Simulation summary

[ωB97X-D3(BJ)] gas-phase ligand-exchange reaction HfI4 + SiH2Cl2 → HfHI3 + SiHCl2I: d(Hf-I) for the reacting bond of reactant 1 = 2.64 Å, Hf–I Mayer bond order in the first reactant (reacting bond) = 1.26, Hf partial charge in the first reactant (Hirshfeld scheme) = 0.39 e, length of the silicon–hydrogen bond that reacts in the second reactant = 1.47 Å, Mayer bond order (MBO) of the reactive Si–H bond in the second reactant = 0.94, Hirshfeld partial charge on the Si atom of the second reactant = 0.35 e
[ωB97X-D3(BJ)] protolysis reaction HfI4(g) + HN(CH3)2(g) → Hf(N(CH3)2)I3(g) + HI(g): d(Hf-I) for the reacting bond of reactant 1 = 2.64 Å, Hf–I Mayer bond order in the first reactant (reacting bond) = 1.26, Hf partial charge in the first reactant (Hirshfeld scheme) = 0.39 e, length of the hydrogen–nitrogen bond that reacts in the second reactant = 1.01 Å, Mayer bond order (MBO) of the reactive H–N bond in the second reactant = 0.98